DFT results

LaZr4Se8 [R-3m, #166], substitutional bromine impurity at the selenium site (3-fold site), site fraction 1/16 by SevenNet-0 (machine-learned potential) -> substitution energy 0.06 eV